Computed values

Q: What does r2SCAN+rVV10 give for BiGeS4 [I-42m]?
A: The enthalpy of formation is -0.14 eV atom⁻¹.

Task: estimate the DFT (r2SCAN) result for In2MoO6 [Pbcn].
Answer: enthalpy of formation -1.92 eV atom⁻¹

Q: What does DFT (r2SCAN) give for rock-salt zinc oxide?
A: The enthalpy of formation is -1.53 eV atom⁻¹.
Measurements on ZnO (zincite, P63mc) find a formation enthalpy of -348 kJ/mol (298 K).

Q: What does r2SCAN+rVV10 give for CuNiFeKrS4 [P-3]?
A: The enthalpy of formation is -0.36 eV atom⁻¹.

Q: What does DFT (r2SCAN) give for Be2AlO2N [P3m1]?
A: The enthalpy of formation is -2.44 eV atom⁻¹.

Q: What does DFT (r2SCAN) give for GdWB₄ [P6/mmm]?
A: The enthalpy of formation is -0.45 eV atom⁻¹.

Task: estimate the DFT (r2SCAN) result for full-Heusler Mn₂TiSi.
Answer: enthalpy of formation -0.41 eV atom⁻¹

Task: estimate the DFT (r2SCAN) result for ScMgCrH₆ [F4̄3m].
Answer: enthalpy of formation -0.32 eV atom⁻¹

Task: estimate the r2SCAN+rVV10 result for Co₂Sc₂Se₅ [Cmc2₁].
Answer: enthalpy of formation -1.16 eV atom⁻¹

Q: What does DFT (r2SCAN) give for TiTaCr [C2/m] (no spin)?
A: The enthalpy of formation is 0.10 eV atom⁻¹.

Q: What does DFT (r2SCAN) give for Ge₂N [P1̄]?
A: The enthalpy of formation is -0.01 eV atom⁻¹.

Task: estimate the DFT (r2SCAN) result for WSi2 [Pnma].
Answer: enthalpy of formation -0.31 eV atom⁻¹
When WSi2 (I4/mmm) is measured, the formation enthalpy is -94.1 kJ/mol (298 K).

Q: What does DFT (r2SCAN) give for ordered Ta₀.₅Nb₀.₅Os₄ [P4/m]?
A: The enthalpy of formation is -0.02 eV atom⁻¹.

Task: estimate the r2SCAN+rVV10 result for Bi₂CrSbS₆ [P2₁/m].
Answer: enthalpy of formation -0.55 eV atom⁻¹

Q: What does hybrid DFT (HSE06) give for TlLa₂InO₆ [P2₁/c]?
A: The enthalpy of formation is -2.32 eV atom⁻¹.

Q: What does r2SCAN+rVV10 give for Y₂Te₂S [Fddd]?
A: The enthalpy of formation is -1.91 eV atom⁻¹.

Q: What does r2SCAN+U give for Ni₃HfO₅ [Cmcm]?
A: The enthalpy of formation is -2.04 eV atom⁻¹.

Q: What does r2SCAN+rVV10 give for Ba₂GeO₃ [P2₁/c]?
A: The enthalpy of formation is -2.59 eV atom⁻¹.

Task: estimate the DFT (r2SCAN) result for Cs₄NaPbNS₃ [Cmcm].
Answer: enthalpy of formation -0.73 eV atom⁻¹

Q: What does HSE06+D3 give for Sb₂SiSe₅ [P1̄]?
A: The enthalpy of formation is -0.35 eV atom⁻¹.

Q: What does r2SCAN+U+rVV10 give for VSiF7 [P-3]?
A: The enthalpy of formation is -3.22 eV atom⁻¹.

Q: What does DFT (r2SCAN) give for RuTaO₅ [P2₁/c]?
A: The enthalpy of formation is -2.03 eV atom⁻¹.

Task: estimate the r2SCAN+rVV10 result for MoCoPd3P5 [Pbca].
Answer: enthalpy of formation -0.41 eV atom⁻¹

Task: estimate the DFT (r2SCAN) result for Sr2Cu3Co2N3 [Pmmm].
Answer: enthalpy of formation -0.24 eV atom⁻¹